{"compound": "ZrGe3O8", "space_group": "C222", "method": "PBE", "me* [m0]": 0.39}
{"compound": "Ga1 O4 Sr1 Y1", "space_group": "I4mm", "system": "at 8 gigapascals", "method": "HSE06@PBE", "remark": "doubtful: the pseudopotential, basis or grid may have caused an error", "calculated energy gap [eV]": 5.54}
{"compound": "Ag1 Cu3 Pt2", "space_group": "Pm", "method": "PBEsol", "density of states within about 0.2 eV of the Fermi energy [states/eV per atom]": 0.362}
{"compound": "C2 Si1 Ti1", "space_group": "P6_3mc", "system": "at 4 gigapascals", "method": "PBEsol", "calculated energy gap [eV]": 0.97}